PBEsol gives GaInBSb3 (Imm2) a mass density of 5.856 g/cm³, an average nearest-neighbor distance ⟨dNN⟩ of 2.528 Å, a lattice constant a of 4.148 Å, a b of 4.167 Å, a unit-cell edge length c of 18.39 Å and a B-site bond length averaged over the 4 nearest neighbours of 2.403 Å.

PBE gives cubic PtK2Br6 (+3% biaxial strain in the (001) plane, other dimensions held) a calculated minimum direct band gap of 0.995 eV.

LDA gives Ti4CN3 (Cmmm) (+2% biaxial strain in the (001) plane) a DOS near EF (about ±0.2 eV) of 0.372 states/eV per atom, an elastic strain energy of 14.72 meV atom⁻¹ and a mean in-plane stress σ∥ (positive = tensile) of 12.43 GPa.

PW91 predicts that potassium tantalum niobium oxide (K2TaNbO6) (R3m) (remark: doubtful: it includes the strain energy of another functional's geometry) has a ΔHf of -2.82 eV per atom.

HSE06@PBE gives magnesium cadmium telluride (MgCdTe2) (P3m1) (+1.5% biaxial strain in the (0001) plane) a calculated bandgap energy of 2.01 eV.

PBEsol predicts that yttrium manganese silicide (YMn2Si2) (I4/mmm) has a ΔHf of -0.68 eV per atom.

r2SCAN predicts that Cd2SeTe (R3m) has a cell volume per atom of 32.0 Å3/atom.

PBEsol gives CaCd2As2 (P-3m1) a calculated bandgap energy of 0.27 eV.